vdW-DF2 gives the tetragonal HfTiMnRh (110) surface (P4mm) (10.9 Å thick) a DOS within ~0.2 eV of E_F of 0.768 states/eV per atom, a spin polarisation near the Fermi level of -30.75 % and a maximum local spin moment of 2.032 μB. HSE06 hybrid DFT gives monoclinic K3NaZn2Sn2 (Pm) a calculated largest gap near E_F of 0.450 eV and a calculated occupied-unoccupied gap of 0.450 eV. r2SCAN meta-GGA predicts that a neutral Zn vacancy (4-fold site) in Sr2Zn3Ga5 (P-4m2) (30-atom cell, from the pure elements) has a formation enthalpy of 0.95 eV. r2SCAN meta-GGA gives a Hf-for-Y substitution (Hf_{Y}) in orthorhombic YAgSe2 (P2_12_12_1) (1 out of 8) a cell length a of 4.181 angstrom, a length of lattice vector b of 6.836 angstrom, a c of 13.70 angstrom, an average of the 6 shortest interatomic distances from the doping site of 2.731 angstrom and a ΔV_atom/V_atom of -1.881 %. r2SCAN+rVV10 gives a neutral Se monovacancy (V_{Se}) in tetragonal Fe2SSe (P4mm) (32-atom supercell, referenced to the pure elements) (remark: doubtful: it includes the strain energy of another functional's geometry) a formation enthalpy of 2.58 eV. r2SCAN+D3(BJ) gives the rhombohedral CdCN2 (11-20) surface (R-3m) (5.3 Å thick) a calculated band-gap energy of 2.54 eV. r2SCAN meta-GGA predicts that the monoclinic In2ZrCl6 (001) surface (C2/m) (17.2 Å thick) has an IP of 6.87 eV. GGA-PBEsol gives the tetragonal Ba3Y2O6 (101) surface (I4/mmm) (8.5 Å thick) a surface formation energy of 0.63 J/m^2.